Computed values

Calculations on a W atom (bonded to O and 4 Cl, and to 2 Rh of the surface) of intact adsorbed WOCl4 on Rh(111) (clean surface) (coverage = 1.01/nm2) with r²SCAN+rVV10 (remark: partly dissociated, with a bond stretched by over 18%; at best metastable, as a reacted form is lower) yield a W-O bond distance of 1.74 Å, a min. W-Cl bond distance of 2.32 Å, a longest W–Cl bond length of 2.89 Å, a shortest W–Rh_surf bond distance of 2.45 Å, a d_max(W–Rh_surf) of 2.75 Å and a height relative to the topmost heavy atom of the surface before adsorption of 2.2 Å.